At the CCSD(T)//ωB97X-D3(BJ) level, gaseous [AlMe2Cl]2 (name: chlorodimethylaluminium dimer) shows a vertical IP of 9.90 eV and an adiabatic ionization energy (AIE) of 8.96 eV.
At the ωB97M-V/C-PCM//B3LYP-D4 with no outer waters level, the aqueous-phase conversion of [SnCl(H2O)5]³⁺ to [SnCl2(H2O)4]²⁺ by coordination of Cl⁻ and loss of H2O (remark: the same calculation in ωB97M-V/SMD missed its lab check) shows a log stability constant (log₁₀ K) at 25 °C of 22.2.